First-principles data

TlPd₅ in Cmmm, #65 by BLYP -> formation energy -0.1 eV per atom
HgAg₂GeTeSSe₂ in P1, #1 by PBEsol+D3(BJ) (remark: doubtful: it includes the strain energy of another functional's geometry) -> formation energy -0.1 eV per atom